We ran an optimally tuned hybrid (PBE-based, with a spin-orbit correction) on Zn3TeO6 (R3) and found that its calculated E$_g$,dir − E$_g$,fund (OT hybrid functional) is 0.03 eV.
When Ac$_2$RhTl$_4$In$_4$ (P4/mmm) is calculated with linear response in PBEsol, the λ$_e$-ph is 0.41.
When ZnSb2Po2I4 (P3m1) is calculated with HSE06+D3, the mean atomic volume is 34.9 Å3/atom.
We ran a learned potential, at 300 K with vibrations, on a structure that the potential relaxed and DFT didn't on CaAgBi (P6$_3$mc) and found that its MLIP atomic volume at 300 K with phonon contributions is 26.33 Å3/atom.
We ran linear response in PBEsol on Zr$_3$Ru$_3$As$_2$P (P$\bar{6}$2m) and found that its λ$_e$-ph is 1.00.
When zinc oxalate (ZnC$_2$O$_4$) (P2$_1$/c) is calculated with r2SCAN+rVV10, the magnetic moment is 0.00 Bohr magnetons per atom.
We ran HSE on cadmium orthostannate (Cd$_2$SnO$_4$) (Pbam) and found that its calculated band gap E$_g$ is 2.10 eV.
We ran r²SCAN on Na2O (Fm-3m) and found that its highest Γ-point phonon frequency without LO–TO splitting is 291 1/cm, its position of the strongest IR band is 291 1/cm, its ratio of strongest-line to total infrared intensity (I$_{max}$/I$_{tot}$) is 100 %, its IR intensity of the strongest mode is 797 km/mol per formula unit and its ΣI_IR/V (all modes) is 18.95 km/mol per Å³.
We ran HSE on Na2Ca(CO3)2 (P1) and found that its calculated minimum direct band gap is 6.23 eV.
When Al2BiTe2 (P-3m1) (temperature: 300) is calculated with Boltzmann equation in PET-MAD (on a structure that the potential relaxed and DFT didn't), the Λ$_{50}$ at 300 K (phonon BTE, MLIP) is 55.9 nm.
We ran r²SCAN on Cu2Th5P2O8 (I4/mmm) and found that its density is 9.51 g/cc, its energy of cohesion is 7.19 eV per atom and its N(E$_F$) is 0.006 per eV per atom.
We ran r²SCAN on Cs$_2$Nb$_3$Sn$_5$I (P$\bar{6}$m2) and found that its density is 5.09 g/cc, its E$_{hull}$ (compound itself excluded from the hull) is 114 meV per atom, its energy of cohesion is 3.87 eV per atom and its N(E$_F$) is 0.44 per eV per atom.